DFT results

amorphous InGaZnO4 (cooled at 270 K/ps), In atom (bonded to 6 O; to 5 O without the defect; 3.85 Å from the defect) at an O vacancy holding one H (charge -1; as H on metal; the missing O was bonded to 1 In and 2 Ga; nearest metals Ga at 1.7 Å, Ga at 1.8 Å, In at 2.5 Å, Ga at 3.4 Å and Zn at 3.4 Å)
functional: DFT-r2SCAN
remark: such values missed their lab check, which had only other elements; a learned potential made the glass; metals trap two of the electrons, and in HSE06 such forms are almost never as stable as charge +1; includes a lasting rearrangement of the glass
¹¹⁵In nuclear quadrupole coupling constant (C_Q): -44 MHz
EFG tensor asymmetry: 0.53